Crystal, Symmetry, Theory, Remark, Effective mass of electrons [m0]
tetragonal PbTiO3, P4mm, DFT-PBEsol, doubtful, 0.84